Simulation summary

crystal, symmetry, functional, remark, energy relative to the composition-weighted average of Sc5SiTe5 and Y5SiTe5 in their C2/m forms [meV/atom]
Y3Sc2SiTe5, C2/m, BEEF-vdW, doubtful: it includes the strain energy of another functional's geometry, 10.84